Computed values

| crystal | space group | method | result |
|---|---|---|---|
| La₂Ir₄GeSb₃ | P4̄m2 | r²SCAN | lanthanum electric field gradient (V_zz) 3.17 ×10²¹ V/m²; La quadrupolar asymmetry parameter η_Q 0.40; magnitude of C_Q(La) 15.8 MHz; highest nuclear quadrupole resonance frequency of lanthanum 3.33 MHz; germanium electric field gradient (V_zz) -5.98 ×10²¹ V/m²; Ge quadrupolar asymmetry parameter η_Q 0.00 |
| LiNbO2F2 | P21/c | r²SCAN | lithium electric field gradient (V_zz) 0.036 ×10²¹ V/m²; Li quadrupolar asymmetry parameter η_Q 0.81; magnitude of C_Q(Li) 0.035 MHz; highest nuclear quadrupole resonance frequency of lithium 0.019 MHz; niobium electric field gradient (V_zz) -5.11 ×10²¹ V/m²; Nb quadrupolar asymmetry parameter η_Q 0.55 |
| MgPd₆Pt | P4/mmm | r²SCAN | magnesium electric field gradient (V_zz) -0.28 ×10²¹ V/m²; Mg quadrupolar asymmetry parameter η_Q 0.00; magnitude of C_Q(Mg) 1.36 MHz; highest nuclear quadrupole resonance frequency of magnesium 0.407 MHz |
| Pd₂Zn₆Al | C2/m | r²SCAN | palladium electric field gradient (V_zz) 6.52 ×10²¹ V/m²; Pd quadrupolar asymmetry parameter η_Q 0.96; magnitude of C_Q(Pd) 104 MHz; highest nuclear quadrupole resonance frequency of palladium 27.7 MHz; aluminum electric field gradient (V_zz) -2.87 ×10²¹ V/m²; Al quadrupolar asymmetry parameter η_Q 0.10 |
| NaNi4S2 | Cmmm | r²SCAN | sodium electric field gradient (V_zz) -0.24 ×10²¹ V/m²; Na quadrupolar asymmetry parameter η_Q 0.07; magnitude of C_Q(Na) 0.600 MHz; highest nuclear quadrupole resonance frequency of sodium 0.300 MHz; sulfur electric field gradient (V_zz) -1.06 ×10²¹ V/m²; S quadrupolar asymmetry parameter η_Q 0.02 |
| Tl₂Ce₂PaS₆ | C2/m | r2SCAN+rVV10 | thallium electric field gradient (V_zz) -5.98 ×10²¹ V/m²; Tl quadrupolar asymmetry parameter η_Q 0.02 |
| BaSnSe2F | P4/nmm | r2SCAN+rVV10 | barium electric field gradient (V_zz) 1.73 ×10²¹ V/m²; Ba quadrupolar asymmetry parameter η_Q 0.00; magnitude of C_Q(Ba) 9.88 MHz; highest nuclear quadrupole resonance frequency of barium 4.94 MHz; tin electric field gradient (V_zz) -19.4 ×10²¹ V/m²; Sn quadrupolar asymmetry parameter η_Q 0.00 |
| Ag₂NiF₆ | P4₂/mnm | r2SCAN+U | silver electric field gradient (V_zz) 20.4 ×10²¹ V/m²; Ag quadrupolar asymmetry parameter η_Q 0.18; nickel electric field gradient (V_zz) -5.35 ×10²¹ V/m²; Ni quadrupolar asymmetry parameter η_Q 0.25; magnitude of C_Q(Ni) 21.0 MHz; highest nuclear quadrupole resonance frequency of nickel 10.6 MHz |
| SrAg₃S₃ | R3̄ | r²SCAN | sulfur electric field gradient (V_zz) -2.74 ×10²¹ V/m²; S quadrupolar asymmetry parameter η_Q 0.56; magnitude of C_Q(S) 4.60 MHz; highest nuclear quadrupole resonance frequency of sulfur 2.42 MHz |
| CaRh₂P₂ | P3̄m1 | r²SCAN | phosphorus electric field gradient (V_zz) -0.54 ×10²¹ V/m²; P quadrupolar asymmetry parameter η_Q 0.00 |
| Li₂Cu₂O(SO₄)₂ | P4₂/m | r2SCAN+U | copper electric field gradient (V_zz) -14.5 ×10²¹ V/m²; Cu quadrupolar asymmetry parameter η_Q 0.08; magnitude of C_Q(Cu) 76.9 MHz; highest nuclear quadrupole resonance frequency of copper 38.5 MHz; sulfur electric field gradient (V_zz) -0.82 ×10²¹ V/m²; S quadrupolar asymmetry parameter η_Q 0.92 |
| V₁₄Cr | P4₂/mnm | r²SCAN | chromium electric field gradient (V_zz) 2.47 ×10²¹ V/m²; Cr quadrupolar asymmetry parameter η_Q 0.14; magnitude of C_Q(Cr) 8.95 MHz; highest nuclear quadrupole resonance frequency of chromium 4.49 MHz |